1. ZrTa3Si2 (space group Fmm2): DFT (PBEsol) D(E) averaged from about 0.2 eV below to about 0.2 eV above E$_F$ 0.592 states/eV per atom
2. RhRu6Pt (space group P-6m2), on the lattice of RhCo6Pt: hybrid DFT (HSE06) D(E) averaged from about 0.2 eV below to about 0.2 eV above E$_F$ 0.614 states/eV per atom
3. Hf6CoSe2 (space group P-62m), +1.6% uniaxial strain along [1-100]: hybrid DFT (HSE06) D(E) averaged from about 0.2 eV below to about 0.2 eV above E$_F$ 0.396 states/eV per atom, total energy per atom referenced to zero strain 2.399 meV atom⁻¹, uniaxial tensile stress (negative in compression) 2.617 GPa
4. Ni$_8$W (space group I4/mmm), -1.2% uniaxial strain along [100]: optB88-vdW D(E) averaged from about 0.2 eV below to about 0.2 eV above E$_F$ 1.182 states/eV per atom
5. Nb$_2$Cr$_2$C$_3$ (space group C2/m): LDA (VWN) D(E) averaged from about 0.2 eV below to about 0.2 eV above E$_F$ 0.535 states/eV per atom
6. SnPt$_5$Sb (space group P4/mmm), at 12 GPa: rSCAN D(E) averaged from about 0.2 eV below to about 0.2 eV above E$_F$ 0.377 states/eV per atom
7. LiScTiCoCu2Al3 (space group Pm): DFT (r2SCAN) D(E) averaged from about 0.2 eV below to about 0.2 eV above E$_F$ 0.608 states/eV per atom, G$_H$ 51.89 GPa, Young's modulus (Voigt–Reuss–Hill average) 133.6 GPa, polycrystalline Poisson's ratio ν (Hill average) 0.288, speed of sound (longitudinal, polycrystalline) 6.105 km s⁻¹, speed of sound (shear waves, polycrystal) 3.333 km s⁻¹
8. Pt$_3$YB$_2$ (space group P6/mmm): AM05 D(E) averaged from about 0.2 eV below to about 0.2 eV above E$_F$ 0.595 states/eV per atom
9. BiAuEu (space group P6$_3$/mmc), on the lattice of EuCuBi: DFT (r2SCAN) (remark: doubtful: the average over energy may be far from the value at the Fermi level itself, and can even change the other way) D(E) averaged from about 0.2 eV below to about 0.2 eV above E$_F$ 0.625 states/eV per atom, spin polarisation near the Fermi level 94.99 %
10. InHf$_2$N (space group R3m): DFT (r2SCAN) D(E) averaged from about 0.2 eV below to about 0.2 eV above E$_F$ 0.353 states/eV per atom, average band velocity magnitude at E$_F$ 5.087 10⁵ m/s
11. FeAlCa$_6$O$_2$ (space group Fm-3m): DFT (LDA) D(E) averaged from about 0.2 eV below to about 0.2 eV above E$_F$ 1.294 states/eV per atom, spin polarisation near the Fermi level -59.94 %, largest single-site spin moment (m$_{max}$) 2.533 μ_B
12. Ir, +4.5% shear strain between [110] and [001]: PBEsol+SOC D(E) averaged from about 0.2 eV below to about 0.2 eV above E$_F$ 0.939 states/eV per atom, average band velocity magnitude at E$_F$ 7.242 10⁵ m/s, total energy per atom referenced to zero strain 25.79 meV atom⁻¹, shear stress τ 12.85 GPa
13. Al$_5$Ti$_4$Pt (space group P4/m), on the lattice of PtNi4Al5: DFT (PBEsol) D(E) averaged from about 0.2 eV below to about 0.2 eV above E$_F$ 0.505 states/eV per atom
14. Al$_2$Ir$_3$Ta (space group P4/mmm), at 10 GPa: hybrid DFT (HSE06) D(E) averaged from about 0.2 eV below to about 0.2 eV above E$_F$ 0.215 states/eV per atom
15. Al$_4$Cu$_2$Ag (space group R-3m), on the lattice of AgCu2Sn4: r2SCAN+SOC D(E) averaged from about 0.2 eV below to about 0.2 eV above E$_F$ 0.323 states/eV per atom
16. Ni$_5$Si (space group C2/m), on the lattice of Cu5Si: DFT (PBEsol) D(E) averaged from about 0.2 eV below to about 0.2 eV above E$_F$ 1.371 states/eV per atom, spin polarisation near the Fermi level -27.12 %, largest single-site spin moment (m$_{max}$) 0.206 μ_B
17. BiLa$_4$SbSe$_2$ (space group P2/m): PBEsol+SOC D(E) averaged from about 0.2 eV below to about 0.2 eV above E$_F$ 0.469 states/eV per atom
18. full-Heusler GaCo$_2$Zr, -1% biaxial strain in the (001) plane: PBEsol+SOC D(E) averaged from about 0.2 eV below to about 0.2 eV above E$_F$ 0.519 states/eV per atom, largest single-site spin moment (m$_{max}$) 0.545 μ_B, maximum absolute m$_{orb}$ over all atomic sites 0.014 μ_B
19. InZnY$_2$ (space group P4/mmm): DFT (PBEsol) D(E) averaged from about 0.2 eV below to about 0.2 eV above E$_F$ 0.732 states/eV per atom, average band velocity magnitude at E$_F$ 3.163 10⁵ m/s
20. Ni$_2$ZrSi$_5$ (space group I4/mmm): DFT (r2SCAN) D(E) averaged from about 0.2 eV below to about 0.2 eV above E$_F$ 0.561 states/eV per atom
21. FeCoSe (space group P-3m1): rev-vdW-DF2 D(E) averaged from about 0.2 eV below to about 0.2 eV above E$_F$ 0.752 states/eV per atom, spin polarisation near the Fermi level -14.41 %, largest single-site spin moment (m$_{max}$) 2.345 μ_B
22. Ru2Ge (space group P63/mmc), on the lattice of Co2Ge: DFT (r2SCAN) D(E) averaged from about 0.2 eV below to about 0.2 eV above E$_F$ 1.002 states/eV per atom
23. Ag$_6$Au$_2$Mn (space group P-1), +2% uniaxial strain along [100]: hybrid DFT (HSE06) D(E) averaged from about 0.2 eV below to about 0.2 eV above E$_F$ 0.251 states/eV per atom, spin polarisation near the Fermi level -7.40 %, largest single-site spin moment (m$_{max}$) 4.561 μ_B
24. rocksalt InAs: LDA (VWN) D(E) averaged from about 0.2 eV below to about 0.2 eV above E$_F$ 0.584 states/eV per atom, average band velocity magnitude at E$_F$ 8.429 10⁵ m/s